Simulation summary

formula & functional & remark & result \\
\hline
HgₓMg₁₋ₓSe (x = 0.125)/InAs heterostructure (substrate: CdS₀.₂₅Se₀.₇₅(110)) & HSE06 with spin–orbit coupling & this method failed a lab check: barrier for electrons & band offset CBM(InAs) − CBM(Hg₀.₁₂₅Mg₀.₈₇₅Se) -0.789 eV \\
VNi₂Ga/diamond (110) stack & r2SCAN with HSE06 band edges & this method failed its lab check & electron barrier height 4.22 eV; hole barrier height 1.08 eV \\
Bi/InAs (100) stack & DFT (r2SCAN) & - & interfacial energy γ 0.56 J/m² \\
Rh/Ge (111) stack & DFT (r2SCAN) & - & interfacial energy γ -1.71 J/m² \\
PdSe₂/MoTeS van der Waals heterostructure & HSE06 with r2SCAN's spin-orbit shift & - & computed band gap Eg of MoTeS 1.490 eV; computed band gap Eg of PdSe₂ 2.252 eV \\
Ta (111) [Im3̄m]/BaAl₂O₄ (0001) [P6₃22] interface & r2SCAN+rVV10 & - & minimum interfacial distance 2.05 Å; interfacial dipole 0.61 eV \\
WC-terminated W₂C (110)/Pb (001) interface & r2SCAN+rVV10 & - & ideal work of separation 1.93 J/m²; contact angle 0 degrees; film–substrate separation 1.78 Å \\
MgGeAs₂ (110) [I4̄2d]/AlInP₂ (100) [P4̄m2] [zincblende (110)] interface & r2SCAN+rVV10 & - & work of separation W_sep 1.81 J/m²; minimum distance across the interface 2.37 Å; interfacial dipole -0.32 eV \\